Computed values

| formula | system | theory | remark | layer-resolved density of states at E_F for cation layer 1 [per eV per cation] | layer-resolved density of states at E_F for cation layer 2 [per eV per cation] | layer-resolved density of states at E_F for cation layer 3 [per eV per cation] | layer-resolved density of states at E_F for cation layer 4 [per eV per cation] | layer-resolved density of states at E_F for cation layer 5 [per eV per cation] | layer-resolved density of states at E_F for cation layer 6 [per eV per cation] |
|---|---|---|---|---|---|---|---|---|---|
| shorted metal-ferroelectric-metal structure of Pca2_1 Hf0.5Zr0.5O2(001) with Ta-terminated TaN(111) as top and bottom electrodes | 8 cation planes thick, ordered alloy, rock-salt TaN strained to fit the film, abrupt single-domain model, polarization counted from cubic fluorite, with 1/2 O removed and 1/2 F added for each outermost cation at its top interface, polarized toward the top interface, planes counted from the interface that the polarization points away from | r2SCAN+rVV10 | not checked against measurements; an electrode reconstructed | 0.17 | 0.0070 | 0.00084 | 8.4e-05 | 5.3e-05 | 0.00053 |
| wurtzite-phase Al0.86Sc0.14N(0001) layer between two aluminum (111) contacts held at the same potential | thickness 8 cation layers, zigzag-chain ordering of the minority cation, fcc-Al strained to the film's in-plane lattice, single domain, abrupt interfaces, P pointing from the first layer to the last | r2SCAN+rVV10 | not checked against measurements; an electrode reconstructed | 0.0069 | 0.00099 | 0.00012 | 2.6e-05 | 7.9e-05 | 0.00041 |
| a shorted capacitor of wurtzite AlN (0001) between NiAl(110) electrodes | 8 cation planes thick, CsCl-type NiAl strained to fit the film, abrupt single-domain model, polarized from bottom to top, with one N moved from the film's outermost layer into the electrode at the bottom interface, one per 42 Å², neutral cell, planes counted from the interface that the polarization points away from | r2SCAN+rVV10 | not checked against measurements; the electrode is strained by up to 6.0%; an electrode reconstructed | 0.0074 | 0.00070 | 7.3e-05 | 1e-05 | 5.1e-05 | 0.00029 |
| wurtzite-phase Al0.67Sc0.33N(0001) layer between two platinum (111) contacts held at the same potential | 8 cation planes thick, ordered alloy with zigzag chains of the rarer cation, fcc Pt strained to fit the film, abrupt single-domain model, polarized from bottom to top, with one added N atom in the layer of cation plane 2 from the bottom, one per 55 Å², neutral cell, planes counted from the interface that the polarization points away from | r2SCAN+rVV10 | not checked against measurements | 0.045 | 0.035 | 0.016 | 0.0013 | 0.00078 | 0.00090 |
| MFM capacitor at 0 V (ferroelectric: Pca21 Hf0.5Zr0.5O2 (111), both electrodes: Ir (111)) | 6 cation planes thick, ordered alloy, fcc Ir strained to fit the film, abrupt single-domain model, polarization counted from cubic fluorite, polarized from bottom to top, with one O vacancy just under cation plane 2 from the bottom (by its place in the cubic fluorite), on a site that is fourfold in the bulk, one per 45 Å², neutral cell, planes counted from the interface that the polarization points away from | r2SCAN+rVV10 | not checked against measurements | 0.074 | 0.0036 | 0.00015 | 0.00017 | 0.0032 | 0.065 |
| a shorted capacitor of polar (Pca21) Hf0.5Zr0.5O2 (001) between W(110) electrodes | 8 cation planes thick, ordered alloy, bcc W strained to fit the film, single domain, polarization counted from cubic fluorite, with Sn in place of all the outermost cations at its top interface, polarized toward the top interface, planes counted from the interface that the polarization points away from | r2SCAN+rVV10 | not checked against measurements; an interface reacted | 0.10 | 0.0053 | 0.00026 | 2.5e-05 | 0.00013 | 0.0019 |